Computed values

SnS1.256O0.744 (P-3m1), random mixed crystal; r2SCAN+rVV10 (remark: The cell didn't keep the structure that is given, since its atoms lie 0.36 Å (rms) from their sites, so its values are those of a distorted form); mixing energy 52.1 meV/atom; interaction parameter 0.335 eV per shared site; density 4.51 g/cm³; volume above Vegard's law 10.6 %
Fe0.75Mn0.25Si (P2_13), random mixed crystal; r²SCAN; mixing energy -4.6 meV/atom; interaction parameter -0.049 eV per shared site; net spin moment 0.65 μB/atom; density 6.24 g/cm³; volume above Vegard's law -0.4 %
Y0.625Bi0.375VO4 (I4_1/amd), random mixed crystal; r²SCAN; mixing energy 3.1 meV/atom; interaction parameter 0.078 eV per shared site; density 5.03 g/cm³; volume above Vegard's law 0.0 %
Pt0.75Rh0.25 (Fm-3m), random alloy; r²SCAN; mixing energy -9.2 meV/atom; interaction parameter -0.049 eV per shared site; density 19.16 g/cm³; volume above Vegard's law 0.1 %